DFT results

At the DFT (PBE) level, monoclinic MgCd2In2SiO8 (Cm, #8) (remark: doubtful) shows a harmonic average of the effective mass of holes over crystal directions of 7.385 m_e. At the PBE+D3(BJ) level, a 2D form of rhombohedral SnZnTe2 (R3m, #160) (1L) shows a harmonic average of the effective mass of holes over crystal directions of 0.187 m_e. At the RPBE level, tetragonal Cs5Ca2As3 (I4/mmm, #139) shows a harmonic average of the effective mass of holes over crystal directions of 0.615 m_e. At the PBE+D3 level, Zn2SnGeN4 (Pc) shows a harmonic average of the effective mass of holes over crystal directions of 0.389 m_e. According to DFT (LDA), ilmenite-type magnesium metastannate (R-3, #148) has a harmonic average of the effective mass of holes over crystal directions of 1.777 m_e. According to DFT (PBE), trigonal SrBiSbO6 (P312, #149) has a harmonic average of the effective mass of holes over crystal directions of 3.818 m_e. According to rev-vdW-DF2, rhombohedral SnBiSbTe4 (R3m, #160) (remark: doubtful: the gap is so narrow that the bands may be inverted) has a harmonic average of the effective mass of holes over crystal directions of 0.068 m_e. According to DFT (r2SCAN), monoclinic K8SnSi3O12 (Pm, #6) (remark: doubtful) has a harmonic average of the effective mass of holes over crystal directions of 1.700 m_e. According to rev-vdW-DF2, a 2D form of monoclinic Sn2Ge2SSe3 (Pm, #6) (2L) has a harmonic average of the effective mass of holes over crystal directions of 0.281 m_e. According to DFT (LDA), tetragonal Ba2ScGaO4F2 (I4/mmm, #139) (remark: doubtful) has a harmonic average of the effective mass of holes over crystal directions of 1.103 m_e. At the r²SCAN+D3(BJ) level, orthorhombic diantimony triselenide shows a harmonic average of the effective mass of holes over crystal directions of 0.444 m_e. At the r²SCAN+D4 level, monoclinic In3GaSe4 (Pm, #6) shows a harmonic average of the effective mass of holes over crystal directions of 0.195 m_e. At the DFT (PBE) level, monoclinic Mg6GaAl3O12 (Cm, #8) shows a harmonic average of the effective mass of holes over crystal directions of 2.389 m_e. According to PBE+U, tetragonal SrPbBa2Ti4O12 (I4/mmm, #139) (remark: doubtful) has a harmonic average of the effective mass of holes over crystal directions of 1.222 m_e. At the r²SCAN+D3(BJ) level, Mo4S5SeTe2 (Cm) shows a harmonic average of the effective mass of holes over crystal directions of 1.009 m_e. According to DFT (r2SCAN), rhombohedral Ge2SnN4 (R3m, #160) (remark: doubtful) has a harmonic average of the effective mass of holes over crystal directions of 1.140 m_e. At the DFT (PBEsol) level, rhombohedral Al3BiO6 (R3, #146) shows a harmonic average of the effective mass of holes over crystal directions of 1.680 m_e, an arithmetic mean of the Voigt and Reuss shear moduli of 96.67 GPa, a Young's modulus (Voigt–Reuss–Hill average) of 247.5 GPa, a single-crystal elastic constant C11 of 358.9 GPa, a single-crystal elastic constant C12 of 145.2 GPa and a single-crystal elastic constant C13 of 94.39 GPa. At the DFT (PBE) level, monoclinic Al6Sb2PAs3 (Cm, #8) shows a harmonic average of the effective mass of holes over crystal directions of 0.240 m_e and an E_mix (ref. Al2PAs and Al2SbAs, both R3m) of 0.641 meV per atom. At the r²SCAN+D3(BJ) level, a 2D form of monoclinic In3GaTe4 (Pm, #6) (3L) shows a harmonic average of the effective mass of holes over crystal directions of 1.241 m_e. At the DFT (r2SCAN) level, tetragonal HfThSi2O8 (I-4m2, #119) shows a harmonic average of the effective mass of holes over crystal directions of 1.241 m_e and a highest zone-center phonon frequency of the computed cell of 1009 cm^-1. According to PBE+D3, a 2D form of rhombohedral In2SeS (R3m, #160) (1L) has a harmonic average of the effective mass of holes over crystal directions of 3.958 m_e. According to DFT (PBE), tetragonal zirconium titanate (I4_1/a, #88) has a harmonic average of the effective mass of holes over crystal directions of 1.701 m_e. At the DFT (PBEsol) level, monoclinic Mg2SnSiN4 (Pc, #7) (remark: doubtful) shows a harmonic average of the effective mass of holes over crystal directions of 1.308 m_e. According to DFT (LDA), tetragonal Zn6Te4SSe (P-4m2, #115) has a harmonic average of the effective mass of holes over crystal directions of 0.196 m_e and an E_mix (ref. Zn6S5Se and Zn6Te5Se, both P-4m2) of 27.40 meV per atom. At the DFT (PBEsol) level, monoclinic MgCd2HgSe4 (Cm, #8) shows a harmonic average of the effective mass of holes over crystal directions of 0.170 m_e, an arithmetic mean of the Voigt and Reuss shear moduli of 14.93 GPa and a Young's modulus (Voigt–Reuss–Hill average) of 40.78 GPa. According to DFT (LDA), orthorhombic Cd4SSeTe2 (Pmm2, #25) has a harmonic average of the effective mass of holes over crystal directions of 0.111 m_e, an arithmetic mean of the Voigt and Reuss shear moduli of 15.77 GPa and a Young's modulus (Voigt–Reuss–Hill average) of 42.94 GPa. According to SCAN, rhombohedral MgGeTi2O6 (R3, #146) has a harmonic average of the effective mass of holes over crystal directions of 3.981 m_e. At the DFT (r2SCAN) level, triclinic TaNb3O10 (P1, #1) shows a harmonic average of the effective mass of holes over crystal directions of 4.075 m_e. At the PBE+D3(BJ) level, AlGaF6 (P4/mmm) (remark: doubtful) shows a harmonic average of the effective mass of holes over crystal directions of 3.200 m_e. According to DFT (LDA), BiSbSeS2 (R3m) (remark: doubtful: the gap is so narrow that the bands may be inverted) has a harmonic average of the effective mass of holes over crystal directions of 0.614 m_e. At the revPBE+D3 level, rhombohedral BiSbI6 (R3, #146) shows a harmonic average of the effective mass of holes over crystal directions of 1.444 m_e. At the DFT (LDA) level, a sheet of W2Se3S (Cm) (1 layer) shows a harmonic average of the effective mass of holes over crystal directions of 0.454 m_e.